According to MACE-MPA-0 (machine-learned potential), Ni$_3$PtGe$_4$ (Pm) has a formation energy of -0.34 eV atom⁻¹.
According to PBEsol, Cs2NiCl5 (I4mm) has a formation energy of -1.36 eV atom⁻¹.
At the r2SCAN+rVV10 level, β-HCoO$_2$ shows a formation energy of -1.29 eV atom⁻¹.
According to r2SCAN, Sn$_4$CuAuCo$_2$ (P$\bar{3}$m1) has a formation energy of 0.02 eV atom⁻¹.